Simulation summary

HSE06+SOC run on tetragonal Bi₂WO₆ (space group P4₂/mnm, tetragonal), holes finished: (S²σ/τ)_max at T = 300 K subject to abs(S) ≥ 100 μV/K = 5.8 ×10¹⁰ W/(m K² s)
r²SCAN+SOC run on PKU-5 (Al4B6O15), holes finished: peak τ-scaled power factor σS²/τ at 300 K = 11 ×10¹⁰ W/(m K² s), peak τ-scaled power factor σS²/τ at 600 K = 15 ×10¹⁰ W/(m K² s), peak τ-scaled power factor σS²/τ at 900 K = 15 ×10¹⁰ W/(m K² s)
HSE06+SOC run on MgGeF6 (space group Fm-3m), holes finished: peak τ-scaled power factor σS²/τ at 300 K = 37 ×10¹⁰ W/(m K² s), peak τ-scaled power factor σS²/τ at 600 K = 51 ×10¹⁰ W/(m K² s), peak τ-scaled power factor σS²/τ at 900 K = 54 ×10¹⁰ W/(m K² s)
r²SCAN+SOC run on half-Heusler TaPtGa, holes (remark: The undoped crystal's own electrons and holes change the coefficient by 10 μV/K or more up to 10¹⁸ per cm³ at 900 K, and the second set's often at heavier doping and lower temperature too. Those values hang on the gap, and on giving electrons and holes the same relaxation time. HSE06 gives these bands a gap of 1.49 eV) finished: peak τ-scaled power factor σS²/τ at 300 K = 20 ×10¹⁰ W/(m K² s), peak τ-scaled power factor σS²/τ at 600 K = 66 ×10¹⁰ W/(m K² s), peak τ-scaled power factor σS²/τ at 900 K = 110 ×10¹⁰ W/(m K² s)
r²SCAN+SOC run on tetragonal MgAl₂Se₄ (space group I-4, tetragonal), electrons finished: peak τ-scaled power factor σS²/τ at 300 K = 8.0 ×10¹⁰ W/(m K² s), peak τ-scaled power factor σS²/τ at 600 K = 26 ×10¹⁰ W/(m K² s), peak τ-scaled power factor σS²/τ at 900 K = 49 ×10¹⁰ W/(m K² s)
r²SCAN+SOC run on CaHfO3 (space group R-3), holes finished: peak τ-scaled power factor σS²/τ at 300 K = 26 ×10¹⁰ W/(m K² s), peak τ-scaled power factor σS²/τ at 600 K = 27 ×10¹⁰ W/(m K² s), peak τ-scaled power factor σS²/τ at 900 K = 25 ×10¹⁰ W/(m K² s)
HSE06+SOC run on tetragonal ordered BeSn₀.₅Ge₀.₅As₂ (space group I-4, tetragonal), holes finished: peak τ-scaled power factor σS²/τ at 300 K = 6.7 ×10¹⁰ W/(m K² s), peak τ-scaled power factor σS²/τ at 600 K = 25 ×10¹⁰ W/(m K² s), peak τ-scaled power factor σS²/τ at 900 K = 52 ×10¹⁰ W/(m K² s)
r²SCAN+SOC run on tetragonal CdIn₂Se₄ (space group I-42m, tetragonal), electrons finished: peak τ-scaled power factor σS²/τ at 300 K = 1.4 ×10¹⁰ W/(m K² s), peak τ-scaled power factor σS²/τ at 600 K = 4.0 ×10¹⁰ W/(m K² s), peak τ-scaled power factor σS²/τ at 900 K = 7.2 ×10¹⁰ W/(m K² s)